[DFT (LDA)] Cd4ZnHgS4Se2 (Cm): V/N = 24 Å3/atom